With DFT-HSE06, we obtain for a silver atom occupying an aluminum lattice site in wurtzite aluminum nitride (charge +1, spin 3/2, about C3v symmetry, nucleus: N with 3 Al at 1.89 Å and 1 Ag at 2.13 Å, 2.13 Å from the atom with the most spin) a ¹⁴N HFC principal value A_ii (lowest in magnitude) of -0.81 MHz, a ¹⁴N HFC principal value A_ii (second largest in magnitude) of -0.81 MHz, a largest-magnitude principal value of the ¹⁴N hyperfine tensor of 19.5 MHz and a core-polarization contribution to the ¹⁴N isotropic hyperfine coupling constant of -7.77 MHz.
With DFT-HSE06, we obtain for the vacancy–carbon complex (v_{B}–C_{B}) in h-boron nitride (space group No. 194) (at the measured lattice, charge 0, spin 1, about Cs symmetry, nucleus: N with 2 B at 1.39 to 1.41 Å, 2.73 Å from the atom with the most spin) (remark: not fully relaxed) a ¹⁴N HFC principal value A_ii (lowest in magnitude) of 31.6 MHz, a ¹⁴N HFC principal value A_ii (second largest in magnitude) of 33.6 MHz, a largest-magnitude principal value of the ¹⁴N hyperfine tensor of 87.8 MHz and a core-polarization contribution to the ¹⁴N isotropic hyperfine coupling constant of -18.3 MHz.
Calculations on the beryllium–manganese complex (Be_{i}–Mn_{Ga}) in wurtzite gallium nitride (charge +2, spin 2, about Cs symmetry, nucleus: N with 1 Mn at 1.93 Å and 3 Ga at 1.97 to 1.98 Å, 1.93 Å from the atom with the most spin) with DFT-HSE06 yield a ¹⁴N HFC principal value A_ii (lowest in magnitude) of -1.72 MHz, a ¹⁴N HFC principal value A_ii (second largest in magnitude) of -1.78 MHz, a largest-magnitude principal value of the ¹⁴N hyperfine tensor of -7.28 MHz and a core-polarization contribution to the ¹⁴N isotropic hyperfine coupling constant of 1.49 MHz.